Simulation summary

crystal & space group & case & theory & remark & surface energy σ [J/m²] & experiment \\
\hline
KAgSiO₃(001) slab & C2/c & t_film = 7.5 Å & MACE-MPA-0 (machine-learned potential) & - & 0.14 & - \\
RuCo₅(100) slab & C2/m & t_film = 12.2 Å & r²SCAN & doubtful: it includes the strain energy of another functional's geometry & 2.44 & - \\
Sc₂AlN₃(100) slab & Cmc2₁ & t_film = 10.6 Å & GGA-PBEsol & - & 1.57 & - \\
PtCoOSe & R3m & (11-20) surface, 7.7 Å film & CHGNet 0.3.0 (machine-learned potential) & - & 0.21 & - \\
CoNiGeSi(010) slab & Pmc2₁ & t_film = 17.7 Å & AM05 & doubtful: it includes the strain energy of another functional's geometry & 2.27 & - \\
TaVN₂(112̄0) slab & P6̄m2 & t_film = 4.3 Å & MACE-MPA-0 (machine-learned potential) & - & 2.04 & - \\
Fe3Ni2 & R-3m & (0001) surface, 12.3 Å film & GGA-PBEsol & doubtful: it includes the strain energy of another functional's geometry & 2.55 & - \\
In₂AlSb₂As(112̄0) slab & P3m1 & t_film = 6.6 Å & GGA-PBEsol & - & 0.54 & - \\
TaCu(112̄0) slab & P6̄m2 & t_film = 8.4 Å & PET-MAD-S 1.6 (machine-learned potential) & - & 1.89 & - \\
WMoC(100) slab & I4̄m2 & t_film = 6.5 Å & GGA-PBE & - & 2.21 & - \\
cobalt (Co) & Fm3̄m & (110) surface plane, t_film = 8.7 Å & GGA-PBE & - & 2.47 & Co (Fm-3m): mean surface energy 2.282 J/m² (high temperature, near melting point) \\
CaAg(001) slab & Cmcm & t_film = 7.0 Å & MACE-MPA-0 (machine-learned potential) & - & 0.58 & - \\
VPtNi(110) slab & Pmmm & t_film = 4.3 Å & GGA-PBE & doubtful: it includes the strain energy of another functional's geometry & 2.07 & - \\
orthorhombic PtSi & Pnma & (010) surface, 5.4 Å film & PET-MAD-S 1.6 (machine-learned potential) & - & 1.59 & - \\
ordered Hg₀.₅Zn₀.₅Se(112̄0) slab & R3m & t_film = 6.3 Å & GGA-PBE & - & 0.20 & - \\
Co₂Ni₃Cu₂(112̄0) slab & R3m & t_film = 3.7 Å & EAM (force field) & - & 2.05 & - \\
titanium monoselenide (TiSe) & Pnma & (100) surface plane, t_film = 6.4 Å & PET-OMAD-S (machine-learned potential) & - & 1.45 & - \\
ordered Ta₀.₅Nb₀.₅P₂(010) slab & Cm & t_film = 6.5 Å & GGA-PBE & doubtful: it includes the strain energy of another functional's geometry & 1.92 & - \\
IrPtSi2 & Pmc21 & (010) surface, 6.0 Å film & GGA-PBEsol & - & 2.22 & - \\
Si₂C₃(001) slab & C2/m & t_film = 4.2 Å & GGA-PBEsol & - & 2.14 & - \\
MgAg₂(110) slab & C2/m & t_film = 11.9 Å & PET-OMat-S (machine-learned potential) & - & 0.84 & - \\
ordered Cd₀.₅Zn₀.₅S₀.₅Se₀.₅(112̄0) slab & R3m & t_film = 4.0 Å & GGA-PBE & doubtful: it includes the strain energy of another functional's geometry & 0.25 & - \\
orthorhombic Ti₃Sn(001) slab & - & t_film = 9.4 Å & PET-MAD-S 1.6 (machine-learned potential) & - & 1.69 & - \\
CrMo₃C₂N₂(112̄0) slab & P3̄m1 & t_film = 4.2 Å & LDA & doubtful: it includes the strain energy of another functional's geometry & 3.57 & - \\